Calculated properties

- tetragonal ZrCoCu2 [I4/mmm]: r2SCAN D(E) averaged from about 0.4 eV below to about 0.4 eV above EF 0.347 states/eV per atom
- tetragonal AgGaSn2 [P4/mmm], point defect Ge_Sn, x_Ge = 5%: HISS (remark: doubtful) D(E) averaged from about 0.4 eV below to about 0.4 eV above EF 0.301 states/eV per atom
- Mn4Co5Ni [P4/mmm], neutral Ni-on-Mn antisite (14-fold site), 40-atom cell: r2SCAN+rVV10 D(E) averaged from about 0.4 eV below to about 0.4 eV above EF 0.841 states/eV per atom, spin polarisation in the vicinity of the Fermi level 0.32 %, cell spin magnetic moment 80.7 μ_B, maximum local spin moment 3.316 μ_B
- rhombohedral VMo6 [R-3m], neutral antisite vanadium on the Mo sublattice (next to 8 Mo), supercell of 28 atoms: HSE06 D(E) averaged from about 0.4 eV below to about 0.4 eV above EF 0.410 states/eV per atom
- trigonal Sn2Pt3S2Se8 [P3m1]: MS1 D(E) averaged from about 0.4 eV below to about 0.4 eV above EF 0.106 states/eV per atom
- tetragonal NbMoO4 [I-4m2]: r2SCAN+rVV10 D(E) averaged from about 0.4 eV below to about 0.4 eV above EF 0.261 states/eV per atom
- hexagonal Nb4SnC2S [P-6m2]: r2SCAN+rVV10 D(E) averaged from about 0.4 eV below to about 0.4 eV above EF 0.439 states/eV per atom
- tetragonal Cr5MoGe2 [P-4m2]: PBEsol D(E) averaged from about 0.4 eV below to about 0.4 eV above EF 0.746 states/eV per atom, Cr3Ge–Mo3Ge mixing energy (Pm-3n endmembers as reference) 35.4 meV per atom
- ZrCoNiSn [F-43m]: HSE06 D(E) averaged from about 0.4 eV below to about 0.4 eV above EF 0.650 states/eV per atom
- rhombohedral Sc4PdNi2Ag [R-3m], point defect V_Ni^{×}, supercell of 32 atoms: r2SCAN D(E) averaged from about 0.4 eV below to about 0.4 eV above EF 0.700 states/eV per atom
- tetragonal CdSn3Te4 [P4/mmm], point defect Sb_Sn (site 1 of 2), substitution level 1/12: r2SCAN+SOC (remark: doubtful) D(E) averaged from about 0.4 eV below to about 0.4 eV above EF 0.204 states/eV per atom
- cubic ZrRuRhGa [F-43m], point defect Hf_Zr, substitution level 1/8: r2SCAN+D3(BJ) D(E) averaged from about 0.4 eV below to about 0.4 eV above EF 0.140 states/eV per atom